Calculations on MnTl2Na2O6 in No. 12 with r2SCAN + spin-orbit coupling yield a Mn orbital magnetic moment (spin quantization axis along [0.02 0 1]) of -0.018 μ_B and a Mn orbital magnetic moment (spin quantization axis along [1 0 0.28]) of -0.016 μ_B.
With r2SCAN + spin-orbit coupling, we obtain for FeTaB2 in No. 62 an orbital magnetic moment of tantalum with spins along the a axis of -0.005 μ_B.
Calculations on MnCd2Rb3Cl9 in No. 164 with r2SCAN + spin-orbit coupling yield an orbital magnetic moment of manganese with spins along the a axis of 0.004 μ_B and a Mn orbital magnetic moment (spin quantization axis along [−0.10 −0.19 1]) of 0.004 μ_B.
With r2SCAN + spin-orbit coupling, we obtain for MnRbAs in No. 129 a mL(Mn) with spins along the c direction of 0.017 μ_B and an orbital magnetic moment of manganese with spins along the a axis of 0.012 μ_B.
With r2SCAN + spin-orbit coupling, we obtain for C14 Be2Fe in No. 194 a mL(Fe) with spins along the c direction of 0.054 μ_B and an orbital magnetic moment of iron with spins along the a axis of 0.055 μ_B.
With r2SCAN + spin-orbit coupling, we obtain for FeMnLaGe2 in No. 119 a Mn orbital moment for magnetization along the b axis of 0.010 μ_B, a Fe orbital moment for magnetization along the b axis of 0.070 μ_B, a Mn orbital magnetic moment (spin quantization axis along [−0.94 0 1]) of 0.016 μ_B and a Fe orbital magnetic moment (spin quantization axis along [−0.94 0 1]) of 0.075 μ_B.
Calculations on Mo2Mn3Ni in P63/mmc with r2SCAN + spin-orbit coupling yield a mL(Mn) with spins along the c direction of 0.008 μ_B, a Mo orbital magnetic moment (spin quantization axis along [1 0.63 0]) of -0.002 μ_B and a Mn orbital magnetic moment (spin quantization axis along [1 0.63 0]) of 0.014 μ_B.
With r2SCAN + spin-orbit coupling, we obtain for PdNi8Fe2 in No. 12 a Fe orbital moment for magnetization along the b axis of 0.054 μ_B, a Pd orbital moment for magnetization along the b axis of 0.025 μ_B, a Fe orbital magnetic moment (spin quantization axis along [−0.52 0 1]) of 0.055 μ_B and a Pd orbital magnetic moment (spin quantization axis along [−0.52 0 1]) of 0.022 μ_B.
With r2SCAN + spin-orbit coupling, we obtain for Fe2CaGe3 in No. 63 an orbital magnetic moment of iron with spins along the a axis of 0.059 μ_B and a mL(Fe) with spins along the c direction of 0.061 μ_B.
Calculations on GaNi2FeN in No. 123 with r2SCAN + spin-orbit coupling yield a mL(Fe) with spins along the c direction of 0.043 μ_B, a mL(Ga) with spins along the c direction of -0.003 μ_B and an orbital magnetic moment of iron with spins along the a axis of 0.011 μ_B.
With r2SCAN + spin-orbit coupling, we obtain for Ga2AuIr2MnTi2 in No. 25 an orbital magnetic moment of manganese with spins along the a axis of 0.022 μ_B and a Mn orbital moment for magnetization along the b axis of 0.020 μ_B.
With r2SCAN + spin-orbit coupling, we obtain for Pd9CoTi2 in No. 123 a mL(Co) with spins along the c direction of 0.073 μ_B and a Co orbital moment for magnetization along the b axis of 0.094 μ_B.
With r2SCAN + spin-orbit coupling, we obtain for Pd5Fe2V in No. 55 a Fe orbital moment for magnetization along the b axis of 0.062 μ_B, a mL(V) with spins along the c direction of 0.008 μ_B and a mL(Fe) with spins along the c direction of 0.057 μ_B.
Calculations on FeSc3La in No. 221 with r2SCAN + spin-orbit coupling yield a mL(Sc) with spins along the c direction of -0.002 μ_B, a mL(Fe) with spins along the c direction of 0.025 μ_B, an orbital magnetic moment of scandium with spins along the a axis of -0.001 μ_B and an orbital magnetic moment of iron with spins along the a axis of 0.021 μ_B.
With r2SCAN + spin-orbit coupling, we obtain for Rh2Fe3 in No. 12 a Rh orbital moment for magnetization along the b axis of 0.072 μ_B and a Rh orbital magnetic moment (spin quantization axis along [0.28 0 1]) of 0.065 μ_B.
Calculations on MnNi3 in I4/mmm with r2SCAN + spin-orbit coupling yield a mL(Mn) with spins along the c direction of 0.012 μ_B and an orbital magnetic moment of manganese with spins along the a axis of 0.014 μ_B.
Calculations on Fe3Rh4Ge in P4/mmm with r2SCAN + spin-orbit coupling yield a mL(Rh) with spins along the c direction of 0.014 μ_B and an orbital magnetic moment of rhodium with spins along the a axis of 0.010 μ_B.
With r2SCAN + spin-orbit coupling, we obtain for Zr2MnNa5F15 in No. 63 a Mn orbital moment for magnetization along the b axis of 0.002 μ_B and an orbital magnetic moment of manganese with spins along the a axis of 0.002 μ_B.
Calculations on VCrMn2 in P4/mmm with r2SCAN + spin-orbit coupling yield a mL(Cr) with spins along the c direction of -0.015 μ_B, a mL(Mn) with spins along the c direction of 0.008 μ_B, an orbital magnetic moment of chromium with spins along the a axis of -0.015 μ_B and an orbital magnetic moment of manganese with spins along the a axis of 0.008 μ_B.
Calculations on MnYB in No. 129 with r2SCAN + spin-orbit coupling yield a mL(Y) with spins along the c direction of 0.003 μ_B, a mL(Mn) with spins along the c direction of 0.015 μ_B, an orbital magnetic moment of yttrium with spins along the a axis of 0.002 μ_B and an orbital magnetic moment of manganese with spins along the a axis of 0.003 μ_B.
With r2SCAN + spin-orbit coupling, we obtain for Y2WCrC3 in Cm a Cr orbital magnetic moment (spin quantization axis along [1 0 0.57]) of 0.006 μ_B and a Cr orbital magnetic moment (spin quantization axis along [−0.01 0 1]) of 0.019 μ_B.
With r2SCAN + spin-orbit coupling, we obtain for Gd2TeS2 in No. 164 an orbital magnetic moment of gadolinium with spins along the a axis of 0.018 μ_B and a Gd orbital magnetic moment (spin quantization axis along [−0.06 −0.12 1]) of 0.019 μ_B.
Calculations on MnNaRb2O4 in No. 11 with r2SCAN + spin-orbit coupling yield a Mn orbital magnetic moment (spin quantization axis along [1 0 0.11]) of -0.021 μ_B.
With r2SCAN + spin-orbit coupling, we obtain for MnKBr2F in No. 123 a mL(Mn) with spins along the c direction of 0.011 μ_B and an orbital magnetic moment of manganese with spins along the a axis of 0.005 μ_B.